Simulation summary

DFT-HSE06 run on wurtzite GaN (space group P63mc), hydrogen interstitial defect paired with manganese incorporated on the gallium sublattice, charge 0, spin 5/2, about C3v symmetry, nucleus: Mn with 1 H at 1.90 Å and 4 N at 2.00 to 2.46 Å, part of the defect and with the most spin (remark: not checked against measurements) finished: ⁵⁵Mn quadrupole coupling constant CQ = 125 MHz, nuclear quadrupole coupling asymmetry η = 0.00